Computed values

Within HSE06 hybrid DFT, Ca<sub>7</sub>Mg<sub>2</sub>SN<sub>5</sub> (No. 1) (pair in the middle configuration) is found to have a computed widest gap near the Fermi level of 1.295 eV and a computed gap between filled and empty levels of 0.861 eV.
Within r2SCAN+rVV10, N-site O (site 3 of 4) in Ta<sub>3</sub>W<sub>3</sub>C<sub>2</sub>N<sub>4</sub> (No. 156) (1-in-16 replacement) is found to have a substitution energy of 0.16 eV.
The (10-10) surface of Ca3Pd2Ga3Ge (P-62m) (12.6 Å film) was studied in r2SCAN meta-GGA, where its density of states within about 0.2 eV of the Fermi level equals 0.376 states/eV per atom.
Within r2SCAN meta-GGA, a thin (001)-oriented layer of Sc<sub>5</sub>Si<sub>2</sub>Te<sub>2</sub> (approximately 11 Å thick, indexed in the ordered unit cell, with Ga on the outermost Sc sites) is found to have a computed band gap of 0.00 eV.
Within DFT-LDA, MgCdZn3Te5 (Imm2) is found to have an energy of formation of -0.35 eV/atom.
Within r2SCAN meta-GGA, neutral antisite Se on the Sc sublattice (next to 1 Au and 5 Se) in Sc<sub>4</sub>AuSe<sub>3</sub> (No. 13) (vs. pure elements, 32 atoms/cell) is found to have a defect formation energy of 1.63 eV.
A neutral Ca vacancy (14-fold site) in CaPt<sub>3</sub>B (No. 162) (vs. pure elements, 30 atoms/cell) was studied in HSE06 hybrid DFT (remark: doubtful: it includes the strain energy of another functional's geometry), where its defect formation energy equals 1.18 eV.
Within r2SCAN meta-GGA, BaRhIrSn<sub>2</sub> (100) (No. 119) (8.9 Å thick film) is found to have a surface energy of 0.98 J/m2.
Within HSE06 hybrid DFT, Mg<sub>3</sub>Y<sub>2</sub>Au<sub>2</sub> (No. 65) is found to have an energy of formation of -0.51 eV/atom.
Within DFT-LDA, Mg2ZnNiO4 (Cmmm) (remark: not the ground state; doubtful: it includes the strain energy of another functional's geometry) is found to have an energy of formation of -2.00 eV/atom.
CaAgCu<sub>2</sub>Ni<sub>2</sub> (No. 44) was studied in vdW-DF2, where its volume equals 16.0 Å³/atom.
Y<sub>4</sub>ScAg<sub>5</sub> (No. 123) was studied in HSE06 hybrid DFT, where its density of states within about 0.2 eV of the Fermi level equals 0.520 states/eV per atom.
SnSi2O6 (C222) was studied in HSE06 hybrid DFT, where its mean distance from Sn to its 4 nearest neighbours equals 1.914 Å.
Within DFT (PBEsol), MoVC<sub>2</sub> (10-10) (No. 164) (9.9 Å thick film) is found to have a surface energy of 2.23 J/m2.
Within PET-MAD-S 1.6 (machine-learned potential), Mo2CSi (P-6m2) is found to have a volume of 12.4 Å³/atom.
Within OFR2, Au<sub>7</sub>Ag<sub>2</sub> (No. 162) (remark: doubtful: it includes the strain energy of another functional's geometry) is found to have an energy of formation of -0.04 eV/atom.
A neutral Mg-on-La antisite in CaMg2LaAg4 (R-3m) (32-atom cell, from the pure elements) was studied in HSE06 hybrid DFT (remark: doubtful: it includes the strain energy of another functional's geometry), where its defect formation energy equals 0.59 eV.
In the lab, undoped SiC (3C) shows a band gap of 2.3 eV (indirect; same value listed for 0 K and room temperature). Within DFT (PBEsol), a neutral Si-on-C antisite (next to 2 C) in SiC (Amm2) (48-atom cell) is found to have a computed widest gap near the Fermi level of 0.229 eV and a computed gap between filled and empty levels of 0.229 eV.
Within HSE06 hybrid DFT, full-Heusler MnCo<sub>2</sub>Al (110) (6.0 Å thick film) is found to have a net moment of 1.58 μB/atom.
Within DFT (PBEsol), the (010) surface of RbKN4 (C2/m) (6.7 Å film) is found to have a work function of 1.42 eV.
Mo<sub>3</sub>GeSi<sub>5</sub> (110) (No. 44) (12.2 Å thick film) was studied in DFT-LDA, where its density of states within about 0.2 eV of the Fermi level equals 0.344 states/eV per atom.
Within EV93, the (100) surface of La2Cu2Ga (Immm) (4.3 Å film) is found to have a work function of 2.44 eV.
Within HSE06 hybrid DFT, HfZr<sub>2</sub>Cu (110) (No. 123) (11.1 Å thick film) is found to have a density of states within about 0.2 eV of the Fermi level of 0.920 states/eV per atom.
Within DFT (PBEsol), Hg<sub>4</sub>ZnSe<sub>4</sub>Te (100) (No. 44) (8.6 Å thick film) is found to have a surface energy of 0.20 J/m2.
W-site Nb in VWCr<sub>2</sub> (No. 123) (1-in-8 replacement) was studied in OFR2, where its density of states within about 0.4 eV of the Fermi level equals 0.673 states/eV per atom.
The (10-10) surface of CaSn2Te3 (P-3m1) (7.7 Å film) was studied in HSE06 hybrid DFT, where its computed smallest direct gap equals 0.929 eV.
Within HSE06 hybrid DFT, the neutral P self-interstitial in B<sub>4</sub>PAs<sub>2</sub>Sb (No. 25) (64 atoms/cell) is found to have a computed widest gap near the Fermi level of 0.842 eV, a computed gap between filled and empty levels of 0.281 eV, a net spin moment of the cell of 1 μB and a largest spin moment on one atom of 0.103 μB.
Within rev-vdW-DF2, In<sub>2</sub>STe<sub>2</sub> (100) (No. 44) (8.7 Å thick film) (remark: doubtful: it includes the strain energy of another functional's geometry) is found to have a surface energy of 0.41 J/m2.
TlCdSbCl<sub>6</sub> (11-20) (No. 149) (10.2 Å thick film) was studied in HSEsol, where its computed band gap equals 4.11 eV.
The (100) surface of In3AsSSe2 (Pmn21) (4.1 Å film) was studied in BEEF-vdW (remark: doubtful: it includes the strain energy of another functional's geometry), where its surface energy equals 0.32 J/m2.
Within DFT (PBEsol), SrPdSi<sub>3</sub> (100) (No. 107) (10.7 Å thick film) is found to have a surface energy of 0.99 J/m2.
Within HSE06 hybrid DFT, Y-site Ca (12-fold site) in Y<sub>2</sub>Pt<sub>5</sub>Si<sub>2</sub> (No. 123) (1-in-8 replacement) is found to have a density of states within about 0.4 eV of the Fermi level of 0.314 states/eV per atom.